Calculated properties

PET-MAD-S 1.6 (machine-learned potential) run on SrTaIr in P4/nmm finished: compression modulus = 56 GPa
PET-OMat-S (machine-learned potential) run on Ti2WMoC4 in R3m finished: compression modulus = 294 GPa